Simulation summary

dissociation of adsorbed SiClI3 into SiI3* and Cl* on Si-terminated Mo5Si3(110) by rev-vdW-DF2 (remark: not checked against measurements) → reaction energy E_rxn, non-interacting separate adsorbates -0.33 eV
monoclinic HfO2, complex formed by substitutional N on the O site and substitutional Ta on the Hf site, 4-coordinate O site, mean O–Hf bond length 2.20 Å, spin-only moments 1 μB (charge -1) and 2 μB (charge -2) by r²SCAN (remark: the pair isn't bound at some charges; one charge would lose its carrier to a band) → total mass-weighted distortion ΔQ (-1/-2) 1.33 amu^½ Å, maximum atomic displacement between charge states -1 and -2 0.09 Å
unpassivated Si(100) with a p(2×2) buckled-dimer reconstruction, reaction SiH2(NHtBu)2 → SiH2(NHtBu)* + NHtBu* (dissociative adsorption), A_cell = 1.18 nm² by RPBE//r2SCAN+rVV10 (remark: r2SCAN+rVV10 missed its lab check on barriers; crowded by its periodic images) → activation energy from the adsorbed state -0.17 eV, TS energy relative to isolated reactants 0.24 eV, reverse activation barrier E_a,r 1.20 eV, effective barrier (largest climb from any state to a later one along the reaction path) 0.40 eV
polar Pca2_1 HfO2(001) slab between the Ti faces of two TiN(111) electrodes shorted together, 8 cation planes thick, rock-salt TiN strained to fit the film, abrupt single-domain model, polarization counted from cubic fluorite, with 1/2 O removed and 1/2 N added for each outermost cation at its top interface, polarized toward the top interface by TASK on r2SCAN+rVV10 geometries (remark: the same calculation in HSE06 missed its lab check; a band edge is near the Fermi level in r2SCAN+rVV10, so carriers may spill into the film; electrons in the film probably pin an interface's barrier) → Schottky barrier for electrons Φ_Bn (P away from the contact) 1.39 eV, Schottky barrier for electrons Φ_Bn (P toward the contact) 0.26 eV, p-type Schottky barrier with polarisation pointing away from the interface 4.41 eV, p-type SBH (polarization into the interface) 5.54 eV
silanol-terminated α-quartz SiO2(0001) slab (geminal SiOH: 9.7 nm⁻²), surface O atom (bonded to H and Si, and to In of the adsorbate; donating an H bond to O; 0.2 Å below the adsorbate-free surface's top heavy atom) beside the adsorbed product of the step O-H* + InMe3 → O-InMe2* + CH4, at a coverage of 0.70/nm² by r2SCAN ΔSCF on r2SCAN+rVV10 geometries (remark: its lab check passed, but had no case like this; the product may have lower forms) → E_B(O 1s) (adsorbate-free surface E_vac = 0, calibrated to one experimental line) 538.64 eV, E_B(O 1s) − E_B(substrate O 1s) 0.63 eV, initial-state O 1s chemical shift referenced to the substrate signal 0.58 eV, core-hole screening contribution to the O 1s BE shift relative to the substrate signal 0.05 eV
aqueous-phase acidic Si–F hydrolysis with H3O⁺ in a Si(SiH3)3–F cluster representing silicon after halogen etching, reactants plus 2 explicit H2O, etchant conc. 1 M, direct non-adduct route by ωB97M-V/SMD//B3LYP-D4 (remark: this method missed its lab check; probably too high, as the hydronium must stay beside the bond) → maximum Gibbs energy rise from the reactants or any minimum to a later transition state at 25 °C 76.3 kJ mol⁻¹, decadic logarithm of the Eyring–Polanyi rate per bond in s⁻¹ at 25 °C with etchant at 1 mol dm⁻³ -0.6, Eyring log(k_2/M⁻¹ s⁻¹) per bond at 25 °C and infinite dilution -0.6
clean Co(0001), C atom (bonded to 3 H and C; one of 2 alike) of intact adsorbed acetone, at a coverage of 1.19/nm² by r2SCAN ΔSCF on r2SCAN+rVV10 geometries → C 1s core-level binding energy (CLBE, Fermi-level reference, aligned to one measured peak) 284.48 eV
ordered Ga0.75Al0.25P (P-43m), substitutional Rh on the Ga site, ordered alloy by HSE → closest rhodium–phosphorus distance, charge state -2 2.31 Å, magnitude of the Rh displacement from its lattice site for defect charge -2 0.19 Å
amorphous Ga2O3, O atom (neighbours Ga at 1.85 Å (which has 4 O), Ga at 1.92 Å (5 O), Ga at 1.95 Å (5 O)), defect-free, quenched sample 8, 1 eV broadening, energy scale calibrated to ZnO's measured peak by LAK with a full core hole on r2SCAN geometries (remark: such values missed their lab check; a learned potential made the glass) → E_onset (O K-edge, σ = 0.25 Mb) 532.64 eV, intensity-weighted mean energy of the O K-edge absorption (528–548 eV) 538.89 eV, O K-edge NEXAFS peak position (1st of 3) 535.5 eV, hν at the 2nd of 3 O K-edge absorption maxima 540.1 eV, O K-edge XANES peak position (peak 3 of 3) 542.3 eV
the reaction AlF3* → AlF2* + F* on Al-terminated D023-ZrAl3(110) by harmonic transition-state theory on RPBE//rev-vdW-DF2 → 200 °C forward rate constant, log10(k/s⁻¹) 8.3, 300 °C forward rate constant, log10(k/s⁻¹) 9.1, 400 °C forward rate constant, log10(k/s⁻¹) 9.8, log10 of the reverse rate coefficient in s⁻¹ per surface site at 300 °C, for unit coverages of the reacting species 10.9, log₁₀ of the surface reaction probability per collision from the gas phase at 300 °C 0.0
HfZrO4 (P21), Gd on Hf's site, an ordered alloy by r2SCAN with HSE06 band edges + a polaron self-interaction correction (remark: a charge may not be stable; this method missed its lab check on levels) → ZPL position for electron capture by a center of charge 0 4.93 eV, relaxation energy E_rel (electron capture, initial charge 0) 1.08 eV, mean phonon energy of the q → q − 1 electron-capture transition with q = 0 54 meV, lower bound on the Huang–Rhys factor S for electron capture in charge state 0 20.2, classical electron capture barrier ΔE_b (initial charge 0) 3.41 eV, emission FWHM at 300 K for electron capture in charge state 0 0.64 eV
reaction of SnClF with HF to form SnF2 and HCl in the gas phase by ωB97M-V//ωB97X-D3(BJ) → κ_Eckart (highest TS, 100 °C) 1, κ_Eckart (highest TS, 200 °C) 1, κ_Eckart (highest TS, 300 °C) 1, κ_Eckart (highest TS, 400 °C) 1
hcp-Ti symmetric tilt GB, GB plane (20-25), tilt axis [1-210] by r²SCAN (remark: not checked against measurements) → work of cohesion of the perfect crystal across the grain-boundary planes 4.18 J/m^2
Ge(100)-(2×1) saturated with coadsorbed OH and H (one of each per dimer, OH in a same-side arrangement along the row), etch step (*Ge)2(*GeH)Ge(OH) + H2O(g) → (*Ge)2Ge(OH)2 + *GeH2 (H2O breaking the Ge-Ge dimer bond), Ge site (starting bonds O 1.80, Ge 2.44, Ge 2.45, Ge 2.51 Å) whose 2.51 Å bond is broken, cell area 1.28 nm² by transition-state theory on r2SCAN+rVV10 (remark: this method missed its lab check on barriers) → log₁₀[r(1 Torr, 250 °C)/s⁻¹] for reaction from the gas phase (r per free site) -3.6, log₁₀[r(1 Torr, 600 °C)/s⁻¹] for reaction from the gas phase (r per free site) -1.4, log10 k (k in s⁻¹, reaction from the adsorbed state, 25 °C) -8.6, log10 k (k in s⁻¹, reaction from the adsorbed state, 250 °C) 0.0, log10 k (k in s⁻¹, reaction from the adsorbed state, 600 °C) 4.5
amorphous In-Ga oxide (In:Ga = 2:1), 12 non-hydroxyl O atoms (those within 4 Å of the defect) at interstitial H (charge +1; as a hydroxyl; nearest metals In at 2.5 Å, In at 2.6 Å, Ga at 2.6 Å, In at 3.0 Å and In at 3.3 Å) by r²SCAN (remark: not checked against measurements; a learned potential made the glass; without the cell's charged background, about 0.2 eV higher per unit of positive charge) → mean initial-state O 1s core-level shift (CLS) in binding energy vs. the same atoms without the defect 0.10 eV
clean (10-10) surface of AlN, C atom (in C9H24HfN3; bonded to 3 H and N; C-N 1.45 Å; one of 2 alike) of reacted Hf(NEtMe)4 (split into C9H24HfN3 (on Al and N) and C3H8N (on Al)), at a coverage of 0.59/nm² by r2SCAN ΔSCF on r2SCAN+rVV10 geometries (remark: its lab check passed, but had no case like this; other products may be lower) → E_B(C 1s) (adsorbate-free surface E_vac = 0, calibrated to one experimental line) 290.95 eV
adsorbate-free CoSi2(111) cut to expose an intact Si-Co-Si sandwich layer, surface Si atom (bonded to 3 Co and 2 Si, and to Cl and Nb of the adsorbate; level with the adsorbate-free surface's top heavy atom; one of 2 alike) beside reacted NbCl5 (split into Cl3Nb (on Co and Si) and 2 × Cl (on Si)), at a coverage of 0.91/nm² by PBEsol ΔSCF on r2SCAN+rVV10 geometries (remark: its lab check passed, but had no case like this; other products may be lower) → Si 2p3/2 core-level binding energy (CLBE, Fermi-level reference, aligned to one measured peak) 99.76 eV, E_B(Si 2p3/2) − E_B(substrate Si 2p3/2) 0.18 eV
the reaction MoH2Cp2* → MoHCp2* + H* on Mo(110) precovered with 4.6 NH per nm², 1.75 nm² cell by harmonic transition-state theory on r2SCAN+rVV10//rev-vdW-DF2 (remark: the same calculation in rev-vdW-DF2 missed its lab check on clean surfaces' barriers; an adsorbate's ring lies on the surface, and has nearly left its metal; may be too fast, as any rise to the separated fragments isn't counted) → 200 °C forward rate constant, log10(k/s⁻¹) 11.9, 300 °C forward rate constant, log10(k/s⁻¹) 12.2, 400 °C forward rate constant, log10(k/s⁻¹) 12.4
regular Si atom (as a self-trapping site) near the interface of SiO2 on Si(001) (model 3), within a-SiO2, 3.4 Å beyond interface 2, first shell of 4 O by r²SCAN (remark: one site in one model; shallow levels aren't counted) → charge state stable for all Fermi levels in the Si band gap 0.00 e
exchange reaction GeCl4(g) + GeH4(g) → GeHCl3(g) + GeH3Cl(g) by ωB97M-V//ωB97X-D3(BJ) → κ_Eckart (highest TS, 100 °C) 1.1, κ_Eckart (highest TS, 200 °C) 1, κ_Eckart (highest TS, 300 °C) 1, κ_Eckart (highest TS, 400 °C) 1
Al(CH3CH(CH2)CH3)3 adsorbed on Al/Sc-terminated Al3Sc(111) precovered with 3.4 N(CH3)2 per nm², slab cell with a surface area of 2.03 nm² by rev-vdW-DF2 (remark: this method missed its lab check on clean surfaces; it binds differently on the clean surface) → ΔΔE_ads vs. clean surface (positive = weaker binding) 1.11 eV
amorphous In-Ga-Zn-O (In:Ga:Zn = 1:3:2), O atom (bonded to 1 In, 1 Ga and 1 Zn at 1.84 to 2.12 Å), quenched structure 8, no defects by HSE06 on r2SCAN geometries (remark: such values missed their lab check; a learned potential made the glass) → ¹⁷O quadrupolar coupling constant C_Q 4.00 MHz
Si2N2O (Cmc21), complex formed by substitutional Al on the Si site and substitutional Al on the Si site, charge +1, spin 3/2, about C1 symmetry, nucleus: N with 2 Si at 1.77 Å and 1 Al at 1.90 Å, 2.88 Å from the atom with the most spin by HSE → p-orbital spin population in the atom's PAW sphere 0.498 electrons
RuCp2 adsorbed on GaN(10-10), with one NH2 on each top Ga and one H on each top N, non-dissociative adsorption, θ = 1.01 nm⁻² by r2SCAN+rVV10 (remark: not checked against measurements) → electronic adsorption energy ΔE_ads, exothermic negative -0.64 eV
bare (001) surface of the monoclinic polymorph of WO3, ordered monolayer of the phosphonic acid C6H6F9O3P (R-PO(OH)2 → RPO3H* + H*, R = 1H,1H,2H,2H-perfluorohexyl, H* on a surface anion), 1-molecule cell, 1.84 molecules/nm² by r2SCAN+rVV10 on rev-vdW-DF2 geometries (remark: this kind of calculation missed its lab check; such changes were mostly too negative; protons moved, so the layer isn't quite the equation's product) → change in work function after coating, taken as the vacuum-level step with band bending neglected -0.49 eV
gas-phase insertion TS for MoO2Br2 + SiHCl → MoO2(SiHBrCl)Br, step 2 of 2 on the singlet surface by ωB97X-D3(BJ) → Mo-Br bond length (bond that breaks during the reaction) 2.98 Å, MBO(Mo–Br) for the bond broken during the reaction 0.30, d(Mo–Si) for the bond formed by the reaction 2.50 Å, Mayer bond order of the Mo–Si bond formed in the reaction 0.87, d(Si–Br) for the bond formed by the reaction 2.25 Å, Mayer bond order of the Si–Br bond formed in the reaction 1.00
HfSiO4 with an amorphous structure, reaction Hf-O + H2S → Hf-SH + H-O of one molecule with one Hf-O bond, for one 2.09 Å Hf–O bond chosen for its low-energy transition state, attacked Hf coordinated by 6 O, leaving O by 3 Hf, Hf–O–Hf angles 97° and 151° to that bond by PBE0-D3(BJ) on r2SCAN+rVV10 geometries (remark: a learned potential made the glass) → calculated E_g (Γ point, unreacted cell without the molecule) 6.72 eV, calculated reactant-state energy gap of the cell at the Gamma point (molecule alongside) 6.64 eV
dissociation of adsorbed AlH2I into AlH2* and I* on Al-terminated Ni2Al3(10-11) by RPBE//rev-vdW-DF2 → E_TS − E_IS, with the adsorbed reactant as initial state 0.24 eV, transition-state energy relative to the gas-phase reactant -1.69 eV
the gas-phase protolysis WOF2I2 + HI → WOFI3 + HF by PW6B95-D3(BJ)//ωB97X-D3(BJ) (remark: the same calculation in ωB97M-V missed its lab check on activation energies) → enthalpy of activation at 298 K (singlet pathway, from separated reactants) 59.1 kJ mol⁻¹
Al(C2H5)(acac) adsorbed on Al/Cu-terminated η2-CuAl(001) (axes b < c < a), acac: acetylacetonate by RPBE//rev-vdW-DF2 (remark: the same calculation in rev-vdW-DF2 missed its lab check) → reaction energy to form it from solid aluminum and gaseous CH4, H2O and H2 5.52 eV
elementary step N2O(ad) → N2(ad) + O(ad) on acac-modified Ir(111) (ligand density 3.1 nm⁻²), 1.61 nm² cell, acac: acetylacetonate by rev-vdW-DF2 (remark: this method missed its lab check on clean surfaces' barriers; the layer has a lower arrangement that the search missed; the search may have missed a lower arrangement of the layer; the clean surface's cell may differ in width) → ΔΔE_TS (covered − clean, each vs. gas phase) -0.34 eV
CdI2-type HfS2, Ti in an interstitial position by r2SCAN+rVV10 (remark: the guest may have taken a host atom's site) → closest titanium–sulfur distance, charge state +4 2.33 Å